Calculated properties

Compound  Symmetry  System  Theory  Remark  Result
ScBe5  P6/mmm  (0001) surface  r²SCAN  -  surface energy 2.51 J/m2
Ba4Zn3Al  Pmm2  -  r²SCAN  -  density 4.54 g/cm³; energy above competing phases 12 meV/atom; cohesive energy 2.22 eV/atom; states at Fermi level 0.67 per eV per atom
orthorhombic ZrMnFe intermetallic  Cmcm, orthorhombic  -  r²SCAN  36% if the elements aren't told apart  share of the equilibrium shape on its main form of face 27 %
trigonal molybdenum sulfoselenide  P3̄m1, trigonal  -  r2SCAN+rVV10  -  volume 19.5 Å³/atom
orthorhombic rhodium indium antimonide (RhInSb)  Cmce, orthorhombic  (111) face  r²SCAN  -  adsorption energy of whole H2O in r2SCAN -0.49 eV
hexagonal Ru₃Rh intermetallic  P6₃/mmc, hexagonal  -  r²SCAN  -  density 12.46 g/cm³; energy above competing phases 12 meV/atom; cohesive energy 6.08 eV/atom; states at Fermi level 0.85 per eV per atom
orthorhombic vanadium tungsten oxide (VWO₄)  Pbcn, orthorhombic  -  r²SCAN  the magnetic order is undecided  largest atomic moment 1.67 μB; magnetisation 0.00 T; size of the spin polarisation at Fermi level 0.00 %; lead of parallel spins over the best other order -16 meV per magnetic atom
monoclinic ZnIrB₄C₁₆N₁₆  C2/m, monoclinic  -  HSE  -  theoretical band gap 2.82 eV
RbSn3As3  Pnma  (001) surface  r²SCAN  on (001), C next to Rb, O to Rb and Sn  barrier to splitting adsorbed CO2 in r2SCAN 1.24 eV; barrier to splitting gaseous CO2 in r2SCAN 1 eV; energy of CO2's fragments side by side in r2SCAN 0.69 eV; transition-state energy for splitting CO2 in r2SCAN 1.00 eV
orthorhombic yttrium aluminum selenide (Y₃AlSe₆)  Cmc2₁, orthorhombic  -  r2SCAN+rVV10  -  theoretical least direct gap 2.13 eV
hexagonal Hf₅NiSn₃ intermetallic  P6₃/mcm, hexagonal  (112̄2) face, slab: large  r²SCAN  -  adsorption energy of C by r2SCAN 0.83 eV
tetragonal ordered Mg₀.₂Hg₀.₈Te  I4̄m2, tetragonal  -  HSE  -  theoretical least direct gap 0.43 eV; theoretical band gap with spin-orbit coupling 0.14 eV
Ta2B  I4/mcm  (321) surface  r²SCAN  -  surface energy 3.46 J/m2
MgAl2O4 spinel  Fd-3m  -  a search for hops corrected in HSE06 (with a learned potential, which alone relaxed some or all structures)  -  migration barrier for interstitial H in all three directions, by HSE06 0.299 eV
orthorhombic Tb₂TeSe₂  Immm, orthorhombic  -  r2SCAN+rVV10  4f moments left out  net magnetic moment 0.00 μB/atom
orthorhombic LaNi intermetallic  Cmcm, orthorhombic  -  r²SCAN  -  net magnetic moment 0.00 μB/atom
monoclinic lanthanum thorium iridium oxide (La₂Th₂Ir₆O₁₉)  C2, monoclinic  -  r²SCAN  -  volume 12.4 Å³/atom
tetragonal Co₄Ni intermetallic  I4/m, tetragonal  (121) face  r²SCAN  -  work function 4.98 eV
triclinic dimagnesium diborate (102̄)  -  -  r²SCAN  -  ionization energy 6.14 eV
monoclinic gallium tin oxide (Ga₄SnO₈)  C2/m, monoclinic  -  r²SCAN  -  formation energy -2.01 eV/atom
orthorhombic ZrTiIr intermetallic  Imma, orthorhombic  (103) face  r²SCAN  -  surface energy 2.41 J/m2
orthorhombic erbium palladium silicide (ErPdSi)  Pmmn, orthorhombic  -  r²SCAN  -  volume 18.2 Å³/atom
rhombohedral palladium platinum titanium fluoride (Pd₈Pt₇TiF₄₈)  R3̄, rhombohedral  -  r2SCAN0  the magnetic order is undecided  net magnetic moment 0.25 μB/atom
Nd3GaO6  Cmc21  -  HSE  4f levels left out  theoretical band gap 5.29 eV